Calculated properties

| formula | theory | remark | electron injection barrier [eV] | hole injection barrier [eV] | expt. |
|---|---|---|---|---|---|
| fcc Ag(111)/hexagonal ZnO(11-20) contact | r2SCAN+rVV10 with HSE06 band edges | this method failed a lab check: a barrier's change between two metals on one substrate | 0.434 | 2.09 | Ag on ZnO: Schottky barrier for electrons 0.89 eV ((11-20) face, 298 K, n-type, MOCVD epitaxial film, I-V-T) |
| cubic TiN(100)/trigonal CdAs2O6(10-10) contact | r2SCAN+rVV10 with HSE06 band edges | this method failed a lab check: a barrier's change between two metals on one substrate | 0.628 | 3.59 | - |
| ZnTe(110)/Ru interface | r2SCAN with HSE06 band edges | this method failed a lab check: a barrier's change between two contacts on one III–V crystal; this method failed a lab check: a barrier's change between two nitrides or other such compounds on Si or Ge | 1.33 | 0.629 | - |
| rhombohedral Sb(0001)/cubic Mg2Ge(111) contact | r2SCAN+rVV10 with HSE06 band edges | this method failed a lab check: a barrier's change between two metals on one substrate | 0.446 | -0.0243 | - |